{"formula": "Cs4Ag2AsSb", "sg": "Amm2", "xc": "mBJ", "calculated band gap [eV]": 1.72}
{"formula": "Ca₂AlCrF₁₀", "sg": "P-1", "xc": "DFT-HSE06", "calculated band gap [eV]": 5.46}
{"formula": "V3Rh2Pt", "sg": "P4/mmm", "xc": "DFT-HSE06", "calculated band gap [eV]": 0.00}
{"formula": "C8O4Se2", "sg": "Pnnm", "case": "at 1 GPa", "xc": "HSE06+D3", "calculated band gap [eV]": 2.08}
{"formula": "Co₃Si", "sg": "P6₃/mmc", "xc": "DFT-r2SCAN", "calculated band gap [eV]": 0.00, "experiment": "Co3Si (phase not stated): band gap = 0 eV (metallic, no gap)"}
{"formula": "GeSi5", "sg": "C222", "case": "+3% biaxial strain in the (001) plane", "xc": "GW (G0W0@HSE06)", "calculated band gap [eV]": 0.72}
{"formula": "CaMg2Au2", "sg": "I4/mmm", "case": "on the lattice of BaMg2Au2", "xc": "DFT-r2SCAN", "calculated band gap [eV]": 0.00}
{"formula": "ferrocene (C₁₀H₁₀Fe)", "sg": "P2₁/c", "case": "pressure: 1 GPa", "xc": "evGW0@r2SCAN", "calculated band gap [eV]": 5.19}
{"formula": "Li₂PbSnO₄", "sg": "P-6m2", "xc": "DFT-PBEsol", "calculated band gap [eV]": 0.00}
{"formula": "ZrHfGaC", "sg": "P3m1", "case": "fixed ZrNbGaC cell", "xc": "r2SCAN+rVV10", "calculated band gap [eV]": 0.00}
{"formula": "trigonal GeSb₄Te₇", "case": "under +6.75% shear between [11-20] and [1-100]", "xc": "B1WC", "remark": "doubtful", "calculated band gap [eV]": 0.45, "experiment": "GeSb4Te7 (amorphous): optical gap = 0.5 eV (film, optical transmission)"}
{"formula": "InAl₃SbAs₃", "sg": "P3m1", "xc": "WC", "calculated band gap [eV]": 0.40}
{"formula": "Sn₃Br₄I₂", "sg": "P-3m1", "case": "(0001)-plane biaxial strain: +2%", "xc": "ωB97X", "calculated band gap [eV]": 6.54}
{"formula": "C14H24N2NiO15P4", "sg": "C2/c", "case": "at 2 GPa", "xc": "DFT (LDA)", "calculated band gap [eV]": 1.51}
{"formula": "Cu₃Se₂", "sg": "R32", "case": "(0001)-plane biaxial strain: +2.4%", "xc": "DFT-r2SCAN", "calculated band gap [eV]": 0.00}
{"formula": "CaSnBr₄", "sg": "C2/m", "xc": "DFT-HSE06", "calculated band gap [eV]": 3.29}